Task: estimate the r²SCAN+rVV10 result for the band of the rock of GeH3 bonded to Ge (2 modes per cell) at the reacting site after the step GeH4(g) → GeH3* + H* (at two bonded surface atoms (bare Ge and bare Ge)) on otherwise H-saturated Si(110) surface (A_cell = 1.3 nm²) (remark: the product may have lower forms).
Answer: harmonic wavenumber of the band's lowest mode 468 cm-1 and harmonic wavenumber of the band's highest mode 477 cm-1

Q: What does r²SCAN+rVV10 give for the band of the antisymmetric C-H stretch of CH3 bonded to Si (6 modes per cell) at the reacting site after the step N-H* + SiMe3(NMe2) → N-SiMe3* + HNMe2 on (101̄0) surface of β-Si₃N₄ bearing 4.5 NH₂ and 4.5 NH per square nanometer (A_cell = 1.3 nm²) (remark: such values missed their lab check in r2SCAN+rVV10; the product may have lower forms)?
A: The harmonic wavenumber of the band's lowest mode is 3078 cm-1, the harmonic wavenumber of the band's highest mode is 3110 cm-1, the harmonic wavenumber (as seen by a field normal to the surface) is 3090 cm-1 and the harmonic wavenumber (as seen by a field parallel to the surface) is 3098 cm-1.

Task: estimate the r²SCAN+rVV10 result for the band of the rock of CH3 bonded to Ga (the higher in wavenumber of 2 such; 2 modes per cell) at the reacting site after the step Hf-O-H* + GaMe3 → Hf-O-GaMe2* + CH4 (earlier: HfCl4 binds at O-H and loses Cl as HCl, then H2O replaces the grafted group's Cl with OH, releasing HCl (three times)) on hydroxylated α-cristobalite SiO₂(101) (single silanols, 4.9 OH/nm²) (A_cell = 1.6 nm²) (remark: such values missed their lab check in r2SCAN+rVV10; the product may have lower forms).
Answer: harmonic wavenumber of the band's lowest mode 751 cm-1, harmonic wavenumber of the band's highest mode 773 cm-1, harmonic wavenumber (as seen by a field normal to the surface) 767 cm-1 and harmonic wavenumber (as seen by a field parallel to the surface) 754 cm-1

Task: estimate the r²SCAN+rVV10 result for the band of the symmetric C-H stretch of CH3 bonded to C (3 modes per cell) at the reacting site after the step O-H* + Si(OEt)4 → O-Si(OEt)3* + EtOH on OH-terminated amorphous InGaZnO₄ (6.9 OH nm⁻²) (A_cell = 1.2 nm²) (remark: such values missed their lab check in r2SCAN+rVV10; one small patch, and a learned potential made the glass; the product may have lower forms).
Answer: harmonic wavenumber of the band's lowest mode 2996 cm-1 and harmonic wavenumber of the band's highest mode 3014 cm-1

Q: What does r²SCAN+rVV10 give for the band of the symmetric Hf-O stretch of OH bonded to two Hf (2 modes per cell) at the reacting site before the step O-H* + O-Hf(OH)3* → (O)2Hf(OH)2* + H2O (earlier: HfCl4 binds at O-H and loses Cl as HCl, then H2O replaces the grafted group's Cl with OH, releasing HCl (three times)) on hydroxylated monoclinic HfO2(-111), with 2.3 terminal OH and 2.3 bridging OH per nm² (1.3 nm² cell) (remark: such values missed their lab check in r2SCAN+rVV10; less sure, as it couples to atoms that were held)?
A: The harmonic wavenumber of the band's lowest mode is 488 cm-1 and the harmonic wavenumber of the band's highest mode is 499 cm-1.

Q: What does r²SCAN+rVV10 give for the band of the antisymmetric deformation of CH3 bonded to Mo and Si (mixed with the umbrella of CH3 bonded to Mo and Si; the lower in wavenumber of 2 such; 2 modes per cell) at the reacting site before the step F* + SiMe3* → SiMe3F (earlier: SiMe3F dissociates at its bond to F) on bare Mo(110) surface (A_cell = 1.1 nm²) (remark: such values missed their lab check in r2SCAN+rVV10)?
A: The harmonic wavenumber of the band's lowest mode is 1300 cm-1 and the harmonic wavenumber of the band's highest mode is 1312 cm-1.

Task: estimate the r²SCAN+rVV10 result for the band of the scissor of NH2 bonded to Ga (2 modes per cell) at the reacting site before the step N-H* + SiMe3(NMe2) → N-SiMe3* + HNMe2 on NH₂/H-terminated GaN(101̄0) (one NH₂ on each surface Ga, one H on each surface N) (A_cell = 1.0 nm²).
Answer: harmonic wavenumber of the band's lowest mode 1564 cm-1 and harmonic wavenumber of the band's highest mode 1587 cm-1

Q: What does r²SCAN+rVV10 give for the band of the rock of CH3 bonded to N (the 2nd highest in wavenumber of 3 such; 3 modes per cell) at the reacting site after the step O-H* + Hf(NMe2)4 → O-Hf(NMe2)3* + HNMe2 on Si₀.₅Ge₀.₅(100) with OH on the Si atom and H on the Ge atom of every dimer, alternating sides along the row (A_cell = 1.2 nm²) (remark: one random arrangement of the alloy; the product may have lower forms)?
A: The harmonic wavenumber of the band's lowest mode is 1146 cm-1 and the harmonic wavenumber of the band's highest mode is 1151 cm-1.

Task: estimate the r²SCAN+rVV10 result for the band of the rock of CH3 bonded to C (mixed with the bend of OH bonded to two Al; 5 modes per cell) at the reacting site after the step Ru(dmbd)(CO)3 → Ru(dmbd)(CO)2* + CO (dmbd = 2,3-dimethylbutadiene) on hydroxylated α-Al₂O₃(0001) with a bridging OH density of 15.3 nm⁻² (A_cell = 1.4 nm²) (remark: such values missed their lab check in r2SCAN+rVV10; the product may have lower forms).
Answer: harmonic wavenumber of the band's lowest mode 997 cm-1 and harmonic wavenumber of the band's highest mode 1048 cm-1

Task: estimate the r²SCAN+rVV10 result for the band of the skeletal bend at C bonded to O and Ru (mixed with the skeletal bend at Ru bonded to three Al and six C; symmetric Ru-C stretch of C bonded to O and Ru; the 2nd highest in wavenumber of 3 such; 2 modes per cell) at the reacting site after the step Ru(dmbd)(CO)3 → Ru(dmbd)(CO)2* + CO* (dmbd = 2,3-dimethylbutadiene) on bare Al(111) surface (A_cell = 1.1 nm²) (remark: such values missed their lab check in r2SCAN+rVV10; the product may have lower forms).
Answer: harmonic wavenumber of the band's lowest mode 443 cm-1 and harmonic wavenumber of the band's highest mode 469 cm-1

Q: What does r²SCAN+rVV10 give for the band of the antisymmetric Ru-O stretch of O bonded to three Ru (2 modes per cell) at the reacting site after the step OMe* → O* + CH3* (earlier: OMe is adsorbed alone) on bare Ru(0001) (1.0 nm² cell) (remark: such values missed their lab check in r2SCAN+rVV10; the product may have lower forms)?
A: The harmonic wavenumber of the band's lowest mode is 425 cm-1 and the harmonic wavenumber of the band's highest mode is 431 cm-1.

Task: estimate the r²SCAN+rVV10 result for the band of the antisymmetric C-H stretch of CH3 bonded to Si (6 modes per cell) at the reacting site after the step O-H* + SiMe3(NMe2) → O-SiMe3* + HNMe2 on OH/H-terminated AlN(101̄0) (one OH on each surface Al, one H on each surface N) (A_cell = 0.9 nm²) (remark: the product may have lower forms).
Answer: harmonic wavenumber of the band's lowest mode 3077 cm-1, harmonic wavenumber of the band's highest mode 3109 cm-1, harmonic wavenumber (as seen by a field normal to the surface) 3087 cm-1 and harmonic wavenumber (as seen by a field parallel to the surface) 3082 cm-1

Q: What does r²SCAN+rVV10 give for the band of the bend of OH bonded to three La (mixed with the bend of OH bonded to two La; the 3rd highest in wavenumber of 3 such; 5 modes per cell) at the reacting site before the step O-H* + MoO2Cl2 → O-MoO2Cl* + HCl on hydroxylated (0001) face of La₂O₃ in the hexagonal phase with an areal density of 10.0 OH per nm² (A_cell = 1.2 nm²) (remark: such values missed their lab check in r2SCAN+rVV10; one of several forms of this termination; less sure, as it couples to atoms that were held)?
A: The harmonic wavenumber of the band's lowest mode is 500 cm-1, the harmonic wavenumber of the band's highest mode is 584 cm-1, the harmonic wavenumber (as seen by a field normal to the surface) is 538 cm-1 and the harmonic wavenumber (as seen by a field parallel to the surface) is 530 cm-1.

Task: estimate the r²SCAN+rVV10 result for the band of the Ge-O stretch of OH bonded to Ge (3 modes per cell) at the reacting site after the step O-H* + SiMe3(NMe2) → O-SiMe3* + HNMe2 on 2×1-reconstructed (100) face of germanium with each row consisting of identically oriented OH–Ge–Ge–H dimers (A_cell = 1.3 nm²) (remark: the product may have lower forms).
Answer: harmonic wavenumber of the band's lowest mode 639 cm-1, harmonic wavenumber of the band's highest mode 659 cm-1, harmonic wavenumber (as seen by a field normal to the surface) 658 cm-1 and harmonic wavenumber (as seen by a field parallel to the surface) 653 cm-1

Task: estimate the r²SCAN+rVV10 result for the band of the symmetric C-H stretch of CH3 bonded to N (6 modes per cell) at the reacting site after the step Si-H* + Hf(NMe2)4 → Si-Hf(NMe2)3* + HNMe2 on H-passivated 4H-SiC(0001) with one H per top-layer Si atom (A_cell = 1.0 nm²) (remark: the product may have lower forms).
Answer: harmonic wavenumber of the band's lowest mode 2938 cm-1, harmonic wavenumber of the band's highest mode 2946 cm-1, harmonic wavenumber (as seen by a field normal to the surface) 2946 cm-1 and harmonic wavenumber (as seen by a field parallel to the surface) 2940 cm-1